Simulation summary

compound  space group  case  theory  remark  result
amorphous In-Ga oxide (In:Ga = 1:5)  -  Ga atom (neighbours O at 1.79, 1.85 and 2.00 Å; H at 1.52 Å; nearest metal Ga at 3.18 Å; 1.52 Å from the defect) at an O vacancy holding one H (charge -1; as H on metal; the missing O was bonded to 1 In and 2 Ga; nearest metals Ga at 1.8 Å, In at 2.1 Å, Ga at 2.1 Å, Ga at 3.4 Å and Ga at 3.6 Å)  LAK ΔSCF on r2SCAN geometries  not checked against measurements; a learned potential made the glass; metals trap two of the electrons, and in HSE06 such forms are almost never as stable as charge +1; without the cell's charged background, about 0.2 eV higher per unit of positive charge  E_B(Ga 2p) − ⟨E_B(Ga 2p, defect-free film)⟩ -1.00 eV
wurtzite ZnO  -  Cu substituting for Zn paired with In substituting for Zn, ground-state configuration in each charge state  r2SCAN  not checked against measurements  relaxation volume for q = +1, E_F at the VBM 8.5 Å3; relaxation volume for q = +1, E_F at the CBM 10.2 Å3; dE_f/dε_∥ ((001) biaxial strain, tension positive, charge state +1, E_F = E_VBM) -125 meV/%; strain derivative of the defect formation energy for uniaxial stress along [100] (tensile strain positive), charge state +1, E_F at the VBM, minimum over defect orientations -55 meV/%; upper limit over orientations of the formation energy vs. tensile strain slope, uniaxial stress along [100], charge +1, Fermi energy at the valence band edge -20 meV/%
hydroxylated monoclinic ZrO2(001), with 7.5 bridging OH per nm², after replacing 0.9 OH per nm² by F  -  reaction OH(surface) + HF(g) → F(surface) + H2O(g), 1.07 nm² cell  rev-vdW-DF2//r2SCAN+rVV10  not checked against measurements  ΔE_r averaged over coverage from 0 to this value -0.46 eV
argutite (GeO2)  -  Tc substituting for Ge, charge +1, spin 1, about C2h symmetry, nucleus: Tc with 6 O at 1.91 to 1.94 Å, part of the defect and with the most spin  r2SCAN on HSE06 geometries  transition-metal guests' couplings missed their lab check; the ground state is unsure; the orbital term is left out, and may be large  A_iso(⁹⁹Tc) -288 MHz; technetium-99 anisotropic hyperfine coupling b (A∥ = a + 2b) 52.8 MHz
Nb substituting for Rh at the Σ5 (310)[001] symmetric tilt grain boundary in CsCl-type RhAl  -  one solute atom per 0.84 nm²  RPBE  not checked against measurements  Rice-Wang change in cleavage work per impurity atom (negative when embrittling), impurity left in place on cleavage 1.13 eV
Hf-substituted 2H-WSe2 (P63/mmc, 4.17% of W replaced, N_Hf = 6.7×10²⁰ cm⁻³)  -  bulk layered material, ordered neutral dopants, lattice constants fixed at pristine r2SCAN+rVV10 values, SOC neglected  r2SCAN on r2SCAN+rVV10 geometries  the same calculation in HSE06 missed its lab check  computed bandgap shift upon doping, measured between the host-like band edges -0.079 eV
cubic Y2O3  Ia-3  F substituting for O paired with Hf substituting for Y, charge -2, spin 1, on the Y site with 6 O at a mean 2.28 Å, about C1 symmetry, nucleus: Y with 6 O at 2.28 to 2.35 Å, 3.75 Å from the atom with the most spin  r2SCAN on HSE06 geometries  -  ∫(ρ↑ − ρ↓) dV over the atom's Voronoi cell 0.167 electrons
hydroxylated monoclinic HfO2(001), with 7.6 bridging OH per nm²  -  C atom (bonded to 3 H and C; 4.4 Å above the adsorbate-free surface's top heavy atom) of intact adsorbed acetylacetone (enol), coverage 0.95 per nm²  r2SCAN+rVV10  at best metastable, as a reacted form is lower  bonded C–H distance 1.09 Å; d_C-C 1.50 Å
clean NiSi(010) surface (indexed in Pnma with b as the shortest axis)  -  surface Si atom (bonded to 4 Ni and Si, and to C of the adsorbate; 0.2 Å above the adsorbate-free surface's top heavy atom; one of 2 alike) beside intact adsorbed dicobalt hexacarbonyl tert-butylacetylene, surface concentration Γ = 0.44 nm⁻²  PBEsol ΔSCF on r2SCAN+rVV10 geometries  its lab check passed, but had no case like this; the thin slab distorts; the surface is metastable, as it has a lower form; partly dissociated, with a bond stretched by over 18%; a bond of the surface opens  Si 2p3/2 core-level binding energy relative to E_F (calibrated against one experimental peak) 99.56 eV; ΔE_B(Si 2p3/2) relative to the substrate line -0.20 eV
ZrSSe/SnS2 heterobilayer (ZrSSe on top, S-Zr-Se from the bottom) with the top layer slid 5/6 of the long cell diagonal from AbC CaB stacking  -  in-plane positions lettered from the bottom up, anions as capitals, layers strained to match, AbC AbC corresponds to 1/3  r2SCAN+rVV10  not checked against measurements  E_rel (reference: AbC AbC stacking) 51.16 meV per unit cell; vdW gap d_vdW (atomic plane to atomic plane) 3.410 Å; ΔV (top vacuum − bottom vacuum) -97.9 mV
clean Ir(111)  -  band of the umbrella of CH3 bonded to Ir (one mode per cell) at the reacting site after the step GaMe3 → GaMe2* + Me*, in-plane cell area of 1.0 nm²  r2SCAN+rVV10  not checked against measurements; the product may have lower forms  surface-normal component of the infrared intensity per cell 0.0 km/mol
H2 on P-precovered (6.2 P/nm²) Ru/Si-terminated CsCl-type RuSi(110)  -  in-plane cell area 0.97 nm²  rev-vdW-DF2  this method missed its lab check on clean surfaces; it binds differently on the clean surface  change in adsorption energy relative to the clean surface (positive = weaker binding) 0.26 eV
W(CO)6 adsorbed on hydroxylated β-Ga2O3(010) with 5.8 terminal OH and 5.8 bridging OH per nm²  -  intact molecule, surface coverage 0.73 nm^-2  RPBE-D3//r2SCAN+rVV10  not checked against measurements  adsorption energy E_ads (negative = exothermic) -0.62 eV
(101)-oriented alpha-cristobalite SiO2 with 4.9 Q3 Si-OH surface sites per nm²  -  band of the Si-O stretch of OH bonded to Hf and Si (one mode per cell) at the reacting site before the step O-HfCl3* + H2S → O-HfCl2(SH)* + HCl (earlier: HfCl4 binds at O-H and loses Cl as HCl), in-plane cell area of 1.6 nm²  rev-vdW-DF2  not checked against measurements; less sure, as it couples to atoms that were held  surface-normal component of the infrared intensity per cell 47 km/mol
layered hexagonal (held flat) GaN with Sr on 4.17% of the cation sites and Si on 4.17% of the cation sites  -  stress-free, one quasi-random Ga44Sr2Si2N48 cell  PBEsol  not checked against measurements  cell length a 3.340 Å; c-axis lattice constant 4.704 Å
O-deficient site (V_O) with added H close to the a-La2O3/a-SiO2 interface  -  z = 6.1 Å into amorphous La2O3, with z = 0 at interface 1  HSE06  one site in one model; includes a wider rearrangement of the stack; not checked against measurements  H binding energy at fixed charge state q = +1 (free-atom reference, positive = bound) 3.36 eV; binding energy of H relative to a free H atom (positive if bound), Fermi level at the CBM of amorphous La2O3 1.80 eV